reaction Ir(Cp)* → Ir* + (Cp)* on Ir(111) precovered with 3.9 N per nm², 1.03 nm² cell by harmonic transition-state theory on r2SCAN+rVV10//rev-vdW-DF2 (remark: the same calculation in rev-vdW-DF2 missed its lab check on clean surfaces' barriers; DFT didn't follow the whole path) => lg(k_fwd/s⁻¹) at 200 °C -6.8, lg(k_fwd/s⁻¹) at 300 °C -3.6, lg(k_fwd/s⁻¹) at 400 °C -1.4, log₁₀(k_−1/s⁻¹), reverse step, per site with θ = 1 for each reacting adsorbate, T = 300 °C 9.5
chd* → cyclo[CH2CHCHCHCHCH]* + H* on the (110) facet of Mo precovered with 3.6 N(CH3)2 per square nanometre, 1.12 nm² cell, chd: 1,3-cyclohexadiene by harmonic transition-state theory on rev-vdW-DF2 (remark: this method missed its lab check on clean surfaces' barriers; the layer rearranges into a higher form than its reference, and a lower one may exist; may be too fast, as any rise to the separated fragments isn't counted) => lg(k_fwd/s⁻¹) at 200 °C 11.8, lg(k_fwd/s⁻¹) at 300 °C 12.0, lg(k_fwd/s⁻¹) at 400 °C 12.2